Simulation summary

Formula  Symmetry  System  Theory  Remark  Result
OsSi  Pm-3m  free-standing 3.95 nm thick (110) film, 19 atomic layers, 300 K, current along [001]  r2SCAN  not checked against measurements  width-normalised Sharvin conductance GSh/W 23.0 G₀/nm; ballistic conductance normalised to cross-sectional area 0.452 ×10¹⁵ S/m²; ballistic conductance per unit area normalised by its bulk value 1.04; σ/σ_bulk (same constant τ) 0.786
cubic Cu  Fm3̄m  free-standing (110) slab, 1.14 nm thick,, 9-atomic-layer slab, ordered N adsorption on the top side at a coverage of 5.5 × 10¹⁴ atoms/cm², conduction along [001] at 300 K  PBEsol on rescaled r2SCAN geometries  not checked against measurements  ballistic electrical conductance per unit width with a rigid -0.2 eV shift of the Fermi level 8.00 G₀/nm; ballistic electrical conductance per unit width with a rigid -0.1 eV shift of the Fermi level 8.96 G₀/nm; ballistic electrical conductance per unit width with a rigid +0.1 eV shift of the Fermi level 8.96 G₀/nm; ballistic electrical conductance per unit width with a rigid +0.2 eV shift of the Fermi level 9.35 G₀/nm
AuAl2  Fm-3m  free-standing 3.12 nm thick (111) film, 27 atomic layers, both faces Al-terminated and cut 0.87 Å above the next Au layer, 300 K, current along [10-1]  r2SCAN  not checked against measurements  width-normalised Sharvin conductance GSh/W 25.0 G₀/nm; ballistic conductance normalised to cross-sectional area 0.622 ×10¹⁵ S/m²; ballistic conductance per unit area normalised by its bulk value 0.873; σ/σ_bulk (same constant τ) 0.642
RhSi  Pnma  free-standing 1.28 nm thick (001) film, 16 atomic layers, both faces Si-terminated and cut 0.93 Å above the next Rh layer, 300 K, current along [010]  PBEsol on rescaled r2SCAN geometries  not checked against measurements  ballistic electrical conductance per unit width with a rigid -0.2 eV shift of the Fermi level 6.55 G₀/nm; ballistic electrical conductance per unit width with a rigid -0.1 eV shift of the Fermi level 6.93 G₀/nm; ballistic electrical conductance per unit width with a rigid +0.1 eV shift of the Fermi level 10.2 G₀/nm; ballistic electrical conductance per unit width with a rigid +0.2 eV shift of the Fermi level 11.3 G₀/nm
cubic ScAl  Pm3̄m  free-standing (111) slab, 1.85 nm thick,, 19 atomic planes, both outermost planes Al, [101̄] transport at 300 K  r2SCAN  not checked against measurements  width-normalised Sharvin conductance GSh/W 5.96 G₀/nm; ballistic conductance normalised to cross-sectional area 0.250 ×10¹⁵ S/m²; ballistic conductance per unit area normalised by its bulk value 0.645; σ/σ_bulk (same constant τ) 0.350
orthorhombic TiSi₂  Fddd  free-standing (111) slab, 1.24 nm thick,, a<b<c axis convention, 20 atomic layers, both sides ending in Si with the cut 0.28 Å above the next Si layer, ordered layer of adsorbed N (4.4 atoms/nm²) on the top surface, evaluated at 300 K for current along [101̄]  PBEsol on rescaled r2SCAN geometries  not checked against measurements  ballistic electrical conductance per unit width with a rigid -0.2 eV shift of the Fermi level 6.10 G₀/nm; ballistic electrical conductance per unit width with a rigid -0.1 eV shift of the Fermi level 6.20 G₀/nm; ballistic electrical conductance per unit width with a rigid +0.1 eV shift of the Fermi level 5.04 G₀/nm; ballistic electrical conductance per unit width with a rigid +0.2 eV shift of the Fermi level 4.56 G₀/nm
Al  Fm-3m  free-standing 0.69 nm thick (111) film, 3 atomic layers, 300 K, current along [1-21]  RPBE on rescaled r2SCAN geometries  not checked against measurements  width-normalised Sharvin conductance GSh/W 12.0 G₀/nm; ballistic conductance normalised to cross-sectional area 1.32 ×10¹⁵ S/m²; ballistic conductance per unit area normalised by its bulk value 0.889
tetragonal Pt₂Si  I4/mmm  free-standing (001) slab, 0.4 nm thick,, 3 atomic planes, both outermost planes Si, [010] transport at 300 K  RPBE on rescaled r2SCAN geometries  not checked against measurements  width-normalised Sharvin conductance GSh/W 1.57 G₀/nm; ballistic conductance normalised to cross-sectional area 0.302 ×10¹⁵ S/m²; ballistic conductance per unit area normalised by its bulk value 0.617; σ/σ_bulk (same constant τ) 0.479
Al2Sc  Fd-3m  free-standing 0.69 nm thick (100) film, 7 atomic layers, both faces Al-terminated, 300 K, current along the more conductive in-plane <110> axis  r2SCAN  not checked against measurements; the relaxation wasn't fully converged; magnetic here, unlike the bulk, perhaps spuriously; functionals differ widely on its moments  ballistic electrical conductance per unit width with a rigid -0.2 eV shift of the Fermi level 3.83 G₀/nm; ballistic electrical conductance per unit width with a rigid -0.1 eV shift of the Fermi level 4.27 G₀/nm; ballistic electrical conductance per unit width with a rigid +0.1 eV shift of the Fermi level 2.42 G₀/nm; ballistic electrical conductance per unit width with a rigid +0.2 eV shift of the Fermi level 2.42 G₀/nm
orthorhombic NiSi  Pnma  free-standing (001) slab, 1.11 nm thick,, conduction along [100] at 300 K, slab of 16 atomic layers cleaved to leave Si 0.59 Å above the underlying Ni plane on each face, ordered array of 5.9 O adatoms per nm² on the upper face  PBEsol on rescaled r2SCAN geometries  not checked against measurements  width-normalised Sharvin conductance GSh/W 7.08 G₀/nm; ballistic conductance normalised to cross-sectional area 0.494 ×10¹⁵ S/m²; ballistic conductance per unit area normalised by its bulk value 0.755; σ/σ_bulk (same constant τ) 0.488; ballistic conductance relative to the clean film along the same crystal direction 1.11
hexagonal TaSi₂  P6₂22  free-standing (0001) slab, 0.66 nm thick,, 3-atomic-layer film with current flowing along [112̄0] at 300 K  PBEsol + non-self-consistent spin-orbit coupling on rescaled r2SCAN geometries  not checked against measurements  width-normalised Sharvin conductance GSh/W 5.75 G₀/nm; ballistic conductance normalised to cross-sectional area 0.681 ×10¹⁵ S/m²; ballistic conductance per unit area normalised by its bulk value 1.83; σ/σ_bulk (same constant τ) 1.52
cubic Pt  Fm3̄m  free-standing (111) slab, 1.13 nm thick,, 5-atomic-layer slab, ordered Cl adsorption on the top side at a coverage of 7.5 × 10¹⁴ atoms/cm², conduction along [12̄1] at 300 K  RPBE on rescaled PBEsol geometries  not checked against measurements; the adsorbed atoms are so close that they probably repel and overlap  ballistic electrical conductance per unit width with a rigid -0.2 eV shift of the Fermi level 22.3 G₀/nm; ballistic electrical conductance per unit width with a rigid -0.1 eV shift of the Fermi level 22.8 G₀/nm; ballistic electrical conductance per unit width with a rigid +0.1 eV shift of the Fermi level 18.3 G₀/nm; ballistic electrical conductance per unit width with a rigid +0.2 eV shift of the Fermi level 16.5 G₀/nm
cubic Rh  Fm3̄m  free-standing (111) slab, 3.08 nm thick,, 14-atomic-layer slab, ordered H adsorption on the top side at a coverage of 8 × 10¹⁴ atoms/cm², conduction along [12̄1] at 300 K  r2SCAN  not checked against measurements; magnetic here, unlike the bulk, perhaps spuriously; functionals differ widely on its moments  ballistic electrical conductance per unit width with a rigid -0.2 eV shift of the Fermi level 69.4 G₀/nm; ballistic electrical conductance per unit width with a rigid -0.1 eV shift of the Fermi level 68.7 G₀/nm; ballistic electrical conductance per unit width with a rigid +0.1 eV shift of the Fermi level 67.3 G₀/nm; ballistic electrical conductance per unit width with a rigid +0.2 eV shift of the Fermi level 66.3 G₀/nm
TaC  Fm-3m  free-standing 2.97 nm thick (111) film, 23 atomic layers, both faces Ta-terminated, 300 K, current along [10-1]  RPBE on rescaled r2SCAN geometries  not checked against measurements  width-normalised Sharvin conductance GSh/W 21.8 G₀/nm; ballistic conductance normalised to cross-sectional area 0.566 ×10¹⁵ S/m²; ballistic conductance per unit area normalised by its bulk value 0.535; σ/σ_bulk (same constant τ) 0.321
tetragonal CuAl₂  I4/mcm  free-standing (100) slab, 1.1 nm thick,, ordered fluorine adsorption at 3.5 atoms/nm² on the upper face of a slab of 11 atomic planes, each side ending in Al initially 1.09 Å from the Al plane beneath, conduction along [010] at 300 K  r2SCAN  not checked against measurements; partly reconstructed from the ideal cut  width-normalised Sharvin conductance GSh/W 10.1 G₀/nm; ballistic conductance normalised to cross-sectional area 0.713 ×10¹⁵ S/m²; ballistic conductance per unit area normalised by its bulk value 0.768; σ/σ_bulk (same constant τ) 0.597; ballistic conductance relative to the clean film along the same crystal direction 0.868
tetragonal NbP  I4₁md  free-standing (100) slab, 0.67 nm thick,, 4-atomic-layer slab, ordered F adsorption on the top side at a coverage of 2.6 × 10¹⁴ atoms/cm², conduction along [010] at 300 K  r2SCAN  not checked against measurements  ballistic electrical conductance per unit width with a rigid -0.2 eV shift of the Fermi level 3.40 G₀/nm; ballistic electrical conductance per unit width with a rigid -0.1 eV shift of the Fermi level 3.03 G₀/nm; ballistic electrical conductance per unit width with a rigid +0.1 eV shift of the Fermi level 3.50 G₀/nm; ballistic electrical conductance per unit width with a rigid +0.2 eV shift of the Fermi level 3.21 G₀/nm